Calculated properties

| Crystal | Space group | System | Theory | Remark | Quadrupole coupling eQVzz/h of ²⁷Al [MHz] | Net spin on the atom (in its Voronoi cell) [electrons] |
|---|---|---|---|---|---|---|
| alpha-Al2O3 | R-3c | Ca on Al's site next to Zn on Al's site, charge -1, spin 1/2, about C1 symmetry, nucleus: Al with 6 O at 1.82 to 1.97 Å, 1.97 Å from the atom with the most spin | r2SCAN on HSE06 geometries | - | 3.52 | -0.007 |
| wurtzite aluminum nitride | - | defect pair of an O atom occupying a N lattice site and a Si atom occupying an Al lattice site, charge +1, spin 1/2, about Cs symmetry, nucleus: Al with 1 O at 1.82 Å and 3 N at 1.86 to 1.89 Å, 3.35 Å from the atom with the most spin, mean of 2 alike | r2SCAN on HSE06 geometries | this charge is never the stable one | 6.18 | 0.007 |